Computed values

F/Mo(100) at a coverage of 10.1 atoms/nm², recoil ejection of Mo from the surface, out-of-plane outward kick to Mo, recoil energy 9.609 eV, surface bonds 9 Mo-Mo and 2 Mo-F, 1.43 Å below the highest atom, 0.79 nm² cell, T 0 K, one MD run
functional: r²SCAN molecular dynamics
restoring force F acting on the recoiling Mo atom at 13.73 fs: 5.99 eV/Å
restoring force F acting on the recoiling Mo atom at 26.35 fs: 3.02 eV/Å
restoring force F acting on the recoiling Mo atom at 43.23 fs: 0.52 eV/Å
restoring force F acting on the recoiling Mo atom at 61.49 fs: 0.81 eV/Å
restoring force F acting on the recoiling Mo atom at 77.41 fs: 1.46 eV/Å
restoring force F acting on the recoiling Mo atom at 97.03 fs: 1.63 eV/Å

dissociation of adsorbed HCOOH into adsorbed HCOO and H on Ru(10-15) at an EtCp precoverage of 1.8 nm⁻², slab cell with a surface area of 1.69 nm²
functional: rev-vdW-DF2
remark: this method missed its lab check on clean surfaces' barriers; an adsorbed state may be short-lived
forward barrier Ea,fwd, referenced to the adsorbed reactant: 0.47 eV

orthorhombic rhodium silicide (RhSi) (#62), bound S–vacancy pair, with the vacancy on the Si site,, S adjacent to 6 Rh and 2 Si
functional: RPBE on rescaled r²SCAN geometries
remark: not checked against measurements
binding energy Eb between the vacancy and the S interstitial (zero-point vibrations omitted, positive if binding is favourable): 4.88 eV
energy released when the vacancy captures an interstitial S atom (positive if exothermic, with r²SCAN zero-point correction): 4.91 eV

Al(C₂H₅)Cl adsorbate on the Al/Ru-terminated RuAl(110) facet
functional: optB88-vdW//rev-vdW-DF2
remark: the same calculation in rev-vdW-DF2 missed its lab check
formation energy taking Al(s), CH₄(g), HCl(g) and H₂(g) as the reference states: -1.76 eV

gallium arsenide (GaAs), Zn_Ga–Si_As complex, q = -1, S = 1/2, approximately C_3v symmetry
functional: HSE06
spin population summed over all As atoms: 0.36 electrons
spin population summed over all Ga atoms: 0.12 electrons
spin population summed over all Si atoms: 0.38 electrons
spin population summed over all Zn atoms: 0.14 electrons

van der Waals bilayer of MoSSe in AbA BcB registry with the S sides of its two S-Mo-Se layers facing each other, out-of-plane pressure of 2 GPa, stacking labeled bottom to top, anions in uppercase
functional: r²SCAN+rVV10
remark: not checked against measurements
VBM at Γ relative to the vacuum level above: -4.752 eV
contribution of layer 1 from the bottom to the valence band maximum: 46 %
contribution of layer 2 from the bottom to the valence band maximum: 54 %
vacuum-aligned CBM at K (top-side vacuum reference): -3.949 eV
CBM weight on layer 1 from the bottom: 100 %
CBM weight on layer 2 from the bottom: 0.00 %

gas-phase conversion of Ta(OH)I₄ to Ta(OH)₂I₃ via protonolysis by H₂O with release of HI
functional: transition-state theory with Eckart tunneling on PBE0-D3(BJ)//ωB97X-D3(BJ)
remark: the same calculation in ωB97M-V missed its lab check on rates
log10 of the high-pressure-limit rate constant (cm³ molecule⁻¹ s⁻¹) at 100 °C: -14.9
log10 of the high-pressure-limit rate constant (cm³ molecule⁻¹ s⁻¹) at 200 °C: -14.7
log10 of the high-pressure-limit rate constant (cm³ molecule⁻¹ s⁻¹) at 300 °C: -14.5
log10 of the high-pressure-limit rate constant (cm³ molecule⁻¹ s⁻¹) at 400 °C: -14.4

gaseous S(OH), name: hydroxosulfur
functional: binary-encounter-Bethe (BEB) theory on G0W0 levels//ωB97X-D3(BJ)
remark: this method missed its lab check
maximum of the total ionization cross section σ_ion(E) for electron collisions: 5.64 Å²

gas-phase silylation Ti(CH3)2Cp2 + Si2H6 → Ti(SiH3)(CH3)Cp2 + SiH3CH3
functional: PW6B95-D3(BJ)//ωB97X-D3(BJ)
remark: not checked against measurements
molar reaction enthalpy ΔrH at T = 298 K: -62.0 kJ/mol

bilayer of α-In2Se3-type Al2Te3 (fourfold side down) in AbBcA BcCaB stacking, stacking sequence read from the bottom up, capital letters denote anions
functional: LDA
remark: not checked against measurements; rough, as the gap is nearly or fully closed
interlayer gap Δz between the interfacial atomic planes: 3.259 Å
Δφ (electrostatic potential in vacuum, above minus below): -2077.4 mV
frequency of the shearing vibration between rigid layers: 13.9 1/cm
out-of-plane rigid-layer mode frequency: 21.5 1/cm

monoclinic hafnia (#14), Nb_Hf–F_O complex, charge 0, spin 1, on the O site with 3 Hf at a mean 2.08 Å, about C1 symmetry, nucleus: Nb with 6 O at 2.09 to 2.27 Å and 1 F at 2.22 Å, part of the defect and with the most spin
functional: DD-PBE0 on HSE06 geometries
remark: transition-metal guests' couplings missed their lab check; much of the isotropic part may be the PAW potential's error; the PAW potential put a test molecule's isotropic part far off; the orbital term is left out, and may be large
⁹³Nb isotropic hyperfine coupling constant: -267 MHz

lone H ad-atom directly on MgO(100), with no layer in between
functional: PBEsol
remark: the same calculation in r2SCAN+rVV10 missed its lab check on barriers
Ed (hopping, easiest direction): 0.543 eV

HBr-modified α-MoO₃(010) (10.8 molecules/nm² adsorbed on the bare surface), reaction HBr(g) → HBr(surface, split or whole), 1.29 nm² slab cell
functional: RPBE//r²SCAN+rVV10
remark: not checked against measurements; a rebuilt layer, which a real surface needn't reach; the slab may be too thin
mean reaction energy between zero coverage and this coverage: -0.01 eV
incremental reaction energy, averaged from 7.0 per nm² up to this coverage: 0.15 eV

β-gallium(III) oxide (#12), V_O–Al_Ga complex, CN(O site) = 3 Ga at 1.91 Å on average, CN(Ga site) = 6 O at 2.00 Å on average, total moment 1 μ_B in the +1 charge state and 0 μ_B in the 0 charge state, using the metastable structure of the 0 charge state
functional: r²SCAN
remark: one charge is never the lowest (negative U); the pair isn't bound at some charges; this method missed its lab check
(+1/0) CTL above the VBM: 1.92 eV
(+1/0) CTL below the CBM: 1.10 eV

a bilayer of ZrSSe (Se-Zr-S from the bottom) on SnSe2 in AbC BcA stacking, sites lettered from the bottom, anions in capitals, strained to a common lattice
functional: optB86b-vdW
remark: not checked against measurements
Δφ (electrostatic potential in vacuum, above minus below): 116.5 mV
frequency of the shearing vibration between rigid layers: 12.9 1/cm
out-of-plane rigid-layer mode frequency: 30.5 1/cm

3.6 I atoms nm⁻² on initially bare CoSi₂(111) ending in a Si-Co-Si trilayer, 1.10 nm² slab cell
functional: rev-vdW-DF2//r²SCAN+rVV10
work function: 4.73 eV
shift in work function (ΔΦ) caused by the surface modification: -0.57 eV

amorphous InGaZnO4 (cooled at 3 K/ps), Ga atom (bonded to 5 O; 3.59 Å from the defect) at interstitial H (charge +1; as a hydroxyl; nearest metals Ga at 2.3 Å, Ga at 2.6 Å, In at 2.8 Å, Zn at 2.9 Å and In at 3.0 Å)
functional: LAK on r²SCAN geometries
remark: such values missed their lab check; a learned potential made the glass; includes a lasting rearrangement of the glass
⁷¹Ga C_Q: -2.3 MHz

amorphous indium gallium zinc oxide with an atomic ratio of In:Ga:Zn = 1:1:4, O atom (bonded to 1 Ga and 3 Zn; 3.36 Å from the defect) at interstitial H (charge +1; as a hydroxyl; nearest metals Zn at 2.4 Å, Zn at 2.5 Å, Zn at 2.5 Å, Zn at 2.7 Å and In at 3.2 Å)
functional: HSE06 on r²SCAN geometries
remark: such values missed their lab check; a learned potential made the glass
NQCC C_Q for ¹⁷O: 4.09 MHz

chlorine-terminated Ge(110) surface, neutral In atom on Ge's site, in-plane supercell area 1.36 nm²
functional: r²SCAN+rVV10
remark: includes the strain of a crowded layer
mean bond distance from In in the top atomic layer to neighbouring host atoms: 2.69 Å
d_mean of the In–host bonds, In in the 2nd atomic layer: 2.58 Å
mean distance from In in the third atomic layer to its bonded host neighbours: 2.58 Å
mean length of the In atom's bonds to the host in the fourth atomic layer: 2.57 Å
mean bond length ⟨d(In–host)⟩ for In at a site in the 6th atomic layer: 2.56 Å
mean host–In bond length for substitutional In in the top atomic layer, minus that site's Cl: 2.59 Å

cubic zinc sulphide, V_Zn, overall spin moment 1 μB when the defect charge is +1, 0 μB when it is 0
functional: r²SCAN
remark: the spin is unsure; one charge would lose its carrier to a band; such barriers missed their lab check, and real ones can be far lower
ΔEb for hole capture, q = 0 (classical, from potential energy curves along the configuration coordinate): 0.06 eV

In_P near the Al₂O₃/InP(001) interface with In termination of the InP, 7.8 Å into the InP from interface 2, the lower cation-terminated (001) face of InP against Al2O3, at a site bonded to 4 In
functional: TASK
remark: one site in one model; a metastable level in HSE06; includes a wider rearrangement of the stack; its depth differs with its charge; the same calculation in HSE06 missed its lab check
trap energy ET − EV for the +4/+3 transition, with respect to the InP valence band: 0.00 eV

Rh (Fm-3m), Ti-H pair (Ti on Rh's site and interstitial H), 108-site supercell, 3.31 Å apart, sharing 3 host neighbours, H beside 6 Rh
functional: r²SCAN
change in relaxation volume upon pair formation: -0.1 Å^3
largest displacement among the host lattice atoms: 0.04 Å
Bader charge on Ti: 1.53 e
minimum Ti-Rh distance: 2.67 Å
off-center displacement of Ti: 0.01 Å
Bader charge on H: -0.08 e

elementary step SiH₃CH₃* → SiH₂CH₃* + H* on NiSi₂(111) (Si termination) with CH₂CHCH₂ pre-adsorbed at 5.2 per nm², slab cell with a surface area of 1.15 nm²
functional: rev-vdW-DF2
remark: this method missed its lab check on clean surfaces' barriers; the layer has a lower arrangement that the search missed; the surface itself rearranges; the search may have missed a lower arrangement of the layer
saddle-point energy with respect to the gaseous reactant: 1.09 eV
transition-state energy relative to that on the clean surface, both referenced to the gas phase: 0.63 eV

clean GaSb(110), recoil ejection of Ga from the surface, single recoil event of 5.505 eV, Ga knocked outward at 0° to the surface normal, starting 0.77 Å below the highest atom, 3 Ga-Sb bonds to the substrate, 1.58 nm² supercell at 0 K
functional: r²SCAN molecular dynamics
normal translational energy En of Ga at time 121.84 fs: 1.70 eV
normal translational energy En of Ga at time 143.61 fs: 1.32 eV
normal translational energy En of Ga at time 173.87 fs: 0.96 eV
normal translational energy En of Ga at time 208.25 fs: 0.80 eV